DFT results

With PBEsol, we obtain for the band of the antisymmetric N-C stretch of CH3 bonded to N (mixed with the rock of CH3 bonded to N; the lower in wavenumber of 2 such; one mode per cell) at the reacting site after the step SiMe2(NMe2)2 → SiMe2(NMe2)* + NMe2* on bare m-HfO2(-111) (cell covering 1.3 square nanometres) (remark: not checked against measurements; the product may have lower forms) an IIR per cell (E ⊥ surface) of 0.0 km/mol.
Calculations on t-Hf0.5Zr0.5O2(100) (space group P42/nmc) between Ta-terminated TaN(111) electrodes in short circuit (8 cation planes thick, ordered alloy, clamped to the polar phase's lattice, pseudocubic indices, fourfold axis in the plane along the polar phase's long axis, rock-salt TaN strained to fit the film, abrupt single-domain model, planes counted from an interface, mean of both sides) with r²SCAN+rVV10 (remark: not checked against measurements; some inner layers became distorted; an electrode reconstructed) yield a N(EF) in cation plane 1 of 0.15 per eV per cation, a N(EF) in cation plane 2 of 0.024 per eV per cation, a N(EF) in cation plane 3 of 0.0028 per eV per cation and a N(EF) in cation plane 4 of 0.000305 per eV per cation.
With PBEsol on HSE06 geometries, we obtain for the F_{O}–Zn_{Ga} pair in beta-gallia (charge +1, spin 1/2, on the Ga site with 4 O at a mean 1.84 Å and the O site with 3 Ga at a mean 1.91 Å, about C1 symmetry, nucleus: Ga with 4 O at 1.82 to 1.88 Å, 3.28 Å from the atom with the most spin) a ⁶⁹Ga nuclear quadrupole coupling eQV_zz/h of 20.6 MHz and an atomic spin population (Voronoi partitioning) of -0.001 electrons.
With LAK ΔSCF on r²SCAN geometries, we obtain for a hydroxyl's O at interstitial H (charge -1; with two electrons trapped on metals) in a-InGaZnO (In:Ga:Zn = 1:2:1) (remark: a learned potential made the glass; some sites may ionize in a larger cell; most sites include a lasting rearrangement of the glass; most sites are probably less stable than at charge +1) a 1σ spread of the O 1s core-level binding-energy shift over 33 sites of 0.59 eV.
Calculations on the reaction Zr* + 4 F* + 2 CF3COOH(g) → Zr vacancy + ZrF2(CF3COO)2(g) + 2 HF(g) at a top Zr atom (originally bonded to 6 F; already out on the surface, 6.4 Å from its lattice site) on fluorinated m-ZrO2(-111), F areal density 18.0 × 10¹⁴ cm⁻² (reconstructed surface, 1.33 nm² cell) with ωB97M-V//r²SCAN+rVV10 (remark: r2SCAN+rVV10 missed its lab check on which materials etch; the surface has many rebuilt forms, and lower ones may exist; the surface is metastable, as it has a lower form) yield an overall reaction energy, normalized per atom removed of 2.94 eV.
With r2SCAN, we obtain for an In atom (bonded to 5 O; to 4 O without the defect; 3.41 Å from the defect) at an O vacancy (charge +2; the missing O was bonded to 1 In and 2 Ga; nearest metals In at 2.2 Å, Ga at 2.4 Å, Ga at 2.8 Å, In at 2.9 Å and In at 3.4 Å) in amorphous In-Ga oxide (In:Ga = 1:1) (remark: not checked against measurements; a learned potential made the glass; includes a lasting rearrangement of the glass; without the cell's charged background, about 0.2 eV higher per unit of positive charge; with the core hole its sign may differ) an In 1s binding energy shift in the initial-state approximation, relative to the In mean in the pristine film of 0.22 eV and an initial-state In 1s core-level binding energy shift relative to the same atom in the defect-free structure of 0.15 eV.
Calculations on a Si dangling bond (backed by two C and one N) with As substituted for the Si, near the interface of nitrided SiO2 on 4H-SiC(11-20) (0.7 Å on the 4H-SiC side of interface 2) with HSE06 (remark: one site in one model) yield a net spin moment, q = -2 of 0.00 μ_B, a shortest interatomic distance from the As atom to a bonded neighbour, N, charge state -2 of 1.990 Å and an IAO charge of the As atom, charge state -2 of 0.17 e.
Calculations on a S_{O} center in wurtzite zinc(II) oxide [P63mc] (charge +1, spin 1/2, about C1 symmetry, nucleus: Zn with 3 O at 1.93 to 1.94 Å and 1 S at 2.28 Å, 2.28 Å from the atom with the most spin, the lower in isotropic coupling's size of 2 such) with HSE06 (remark: this charge is never the stable one; not fully relaxed; probably depends on the cell's size; sensitive to the k-mesh; the isotropic part lacks core polarization) yield an isotropic hyperfine coupling constant of ⁶⁷Zn of -24.2 MHz and an axial component (A∥ − A_iso)/2 of the ⁶⁷Zn hyperfine tensor of 3.95 MHz.
With DD-RSH-CAM, we obtain for Bi on Ge's site in rutile GeO2 [P42/mnm] (remark: a charge may not be stable; this method missed its lab check on levels) an emission bandwidth at 300 K for hole capture by a center of charge 0 of 0.78 eV.
With HSE06 on r²SCAN geometries, we obtain for a Ga atom (bonded to 4 O at 1.82 to 1.88 Å) in amorphous In-Ga-Zn oxide (In:Ga:Zn = 1:1:2) (defect-free, quenched sample 8) (remark: such values missed their lab check; a learned potential made the glass) a ⁷¹Ga C_Q of -18.0 MHz.
Calculations on the reaction O-Ta(NMe2)4* + H2O2 → O-Ta(NMe2)3(OOH)* + HNMe2 (co-reactant's ligand exchange; following O-H* + Ta(NMe2)5 → O-Ta(NMe2)4* + HNMe2; the grafted Ta is bonded to one O of the surface) on α-cristobalite SiO2(101) at a hydroxyl coverage of 4.9 nm⁻² (one OH per silanol Si) (calculated in a cell of 1.63 square nanometers) with r²SCAN+rVV10 yield a ZPE contribution to Ea (from the adsorbed state) of -0.09 eV, a zero-point energy of the transition state relative to that of the isolated reactants of 0.00 eV, a ΔZPE_ads (pre-reaction state) of 0.09 eV and a vibrational zero-point energy of the separated products relative to the separated reactants of 0.02 eV.
With r²SCAN-D4//ωB97X-D3(BJ), we obtain for the gas-phase ion-pair formation e⁻ + Si(NMe2)3(OMe) → Si(NMe2)2(OMe)⁻ + NMe2⁺ (rearranged) + e⁻ (remark: not checked against measurements) a thermochemical reaction threshold ΔE(0 K) of 8.96 eV.
With rev-vdW-DF2, we obtain for the band of the bend of NH bonded to C and two Co (mixed with the bend of CH bonded to two C; C-C stretch of CH bonded to two C; the 2nd highest in wavenumber of 3 such; one mode per cell) at the reacting site after the step aniline → NHPh* + H* (aniline dissociates at a bond to H) on clean Co(0001) (cell covering 0.8 square nanometres) (remark: such values missed their lab check in r2SCAN+rVV10; the product may have lower forms) a harmonic vibrational frequency of 752 cm^-1.
With r²SCAN+rVV10 with HSE06 band edges, we obtain for a Fe_{i} center in Al4AsSb3 [P-43m] (alloy with ordered site occupancies, growth conditions best suited to forming the defect, μ_Fe − μ_Fe(elemental) = -0.1 eV) (remark: a lower state may be missing; the defect may not keep this charge in a larger cell; not checked against measurements) an E_f(q = -1, EF = E_VBM) of 4.01 eV.
With HSE06 on r²SCAN geometries, we obtain for a Zn atom (bonded to 5 O at 1.91 to 2.22 Å) in a-InGaZnO (In:Ga:Zn = 3:2:1) (melt-quench model no. 5, without defects) (remark: such values missed their lab check; a learned potential made the glass) a ⁶⁷Zn NQCC (C_Q) of -14.7 MHz.
With r²SCAN on an unrelaxed geometry taken from a crystal, we obtain for gaseous Ni(tBu-dad)2 (from the crystal with space group P21/c) an energy gap E(S = 1) − E(S = 0) of 53 kJ/mol.